DFT results

Calculations on electron-impact ion-pair formation from gas-phase W(C$_6$H$_6$)$_2$ producing W(C$_6$H$_6$)⁻ and C$_6$H$_6$⁺ with PBE0-D3(BJ)//ωB97X-D3(BJ) (remark: not checked against measurements; a ground state's spin is unsure) yield a reaction threshold energy from thermochemistry at 0 K of 12.30 eV.
Calculations on the dissociative ionization channel e⁻ + SnH$_2$(CO)(g) → SnH$_2$⁺(g, loosely bound fragments) + CO(g) + 2 e⁻ with r²SCAN-D4//ωB97X-D3(BJ) (remark: not checked against measurements) yield a reaction threshold energy from thermochemistry at 0 K of 8.44 eV.
With PBE0-D3(BJ)//ωB97X-D3(BJ), we obtain for the gas-phase dissociative ionization e⁻ + SiPhCl3 → SiPhCl2 + Cl⁺ + 2 e⁻ (remark: not checked against measurements) a reaction threshold energy from thermochemistry at 0 K of 17.59 eV.
With r²SCAN-D4//ωB97X-D3(BJ), we obtain for the reaction SnO(OH)$_2$(g) + e⁻ → SnO(OH)⁻(g) + OH(g) (remark: not checked against measurements) a reaction threshold energy from thermochemistry at 0 K of 0.15 eV.
Calculations on dissociative electron capture by ZnH(SH) in the gas phase giving ZnH + SH⁻ with CCSD(T)//ωB97X-D3(BJ) (remark: not checked against measurements) yield a reaction threshold energy from thermochemistry at 0 K of 1.50 eV.
With B2GP-PLYP-D3(BJ)//ωB97X-D3(BJ), we obtain for the gas-phase dissociative electron attachment e⁻ + WF3Cl → WF2Cl⁻ + F (remark: not checked against measurements; a ground state's spin is unsure) a reaction threshold energy from thermochemistry at 0 K of 3.83 eV.
With PBE0-D3(BJ)//ωB97X-D3(BJ), we obtain for the Br⁻ + AlBr$_2$(CO)⁺ ion-pair channel of gas-phase AlBr$_3$(CO) under electron impact (remark: not checked against measurements) a reaction threshold energy from thermochemistry at 0 K of 7.95 eV.
Calculations on the gas-phase dissociative electron attachment e⁻ + SnMe3(CH2tBu) → SnMe2(CH2tBu)⁻ + CH3 with PBE0-D3(BJ)//ωB97X-D3(BJ) (remark: not checked against measurements) yield a reaction threshold energy from thermochemistry at 0 K of 1.30 eV.
With B2GP-PLYP-D3(BJ)//ωB97X-D3(BJ), we obtain for the gas-phase ion-pair formation e⁻ + Ru(allyl)2(CO)2 → Ru(allyl)2(CO)⁻ + CO⁺ + e⁻ (remark: not checked against measurements) a reaction threshold energy from thermochemistry at 0 K of 14.83 eV.
Calculations on the I⁻ + SnI⁺ ion-pair channel of gas-phase SnI$_2$ under electron impact with r²SCAN-D4//ωB97X-D3(BJ) (remark: not checked against measurements) yield a reaction threshold energy from thermochemistry at 0 K of 6.73 eV.
Calculations on the gas-phase dissociative ionization e⁻ + Rh(OAc) → Rh⁺ + OAc + 2 e⁻ with B2GP-PLYP-D3(BJ)//ωB97X-D3(BJ) (remark: not checked against measurements; an atom's spin-orbit lowering may be too small) yield a reaction threshold energy from thermochemistry at 0 K of 10.94 eV.
Calculations on the Cl⁻ + SiCl(PH$_3$)⁺ ion-pair channel of gas-phase SiCl$_2$(PH$_3$) under electron impact with CCSD(T)//ωB97X-D3(BJ) (remark: not checked against measurements) yield a reaction threshold energy from thermochemistry at 0 K of 7.17 eV.
With r²SCAN-D4//ωB97X-D3(BJ), we obtain for the gas-phase ion-pair formation e⁻ + BMe3 → BMe2⁺ + CH3⁻ + e⁻ (remark: not checked against measurements) a reaction threshold energy from thermochemistry at 0 K of 10.31 eV.
Calculations on the dissociative attachment of a free electron to BClBr$_2$ (gas phase, products BBr$_2$⁻ and Cl) with B2GP-PLYP-D3(BJ)//ωB97X-D3(BJ) (remark: not checked against measurements) yield a reaction threshold energy from thermochemistry at 0 K of 3.47 eV.
Calculations on the gas-phase dissociative electron attachment e⁻ + SnMe3Br → SnMe3 + Br⁻ with B2GP-PLYP-D3(BJ)//ωB97X-D3(BJ) (remark: not checked against measurements) yield a reaction threshold energy from thermochemistry at 0 K of 0.48 eV.
With B2GP-PLYP-D3(BJ)//ωB97X-D3(BJ), we obtain for the gas-phase dissociative electron attachment e⁻ + Zr(SiH3)(OMe)3 → Zr(OMe)3⁻ + SiH3 (remark: not checked against measurements) a reaction threshold energy from thermochemistry at 0 K of 2.40 eV.